DFT results

- trigonal In2AlSb3 (space group P-3m1): r²SCAN single-crystal elastic constant C33 71.72 GPa, single-crystal elastic constant C44 31.34 GPa, ν (Hill average) 0.371, longitudinal acoustic velocity (polycrystalline average) 3.510 km/s, polycrystalline transverse sound velocity 1.590 km/s, Debye characteristic temperature from elastic data 178.8 K